{"compound": "Ho1 Ir2 Sn2", "space_group": "I4/mmm", "method": "PBEsol+U", "computed energy gap [eV]": 0.0}
{"compound": "hafnium nitride", "space_group": "Fm-3m", "system": "same cell size and shape as TiN", "method": "rev-vdW-DF2", "computed energy gap [eV]": 0.0}
{"compound": "Cd2 Hg1 Mg1 Te4", "space_group": "Pm", "method": "rSCAN", "computed energy gap [eV]": 1.1}
{"compound": "Bi1 Li2 Nb1 O6", "space_group": "R-3", "system": "uniaxial [0001] strain of +1.5%", "method": "DFT-PBEsol", "computed energy gap [eV]": 1.4}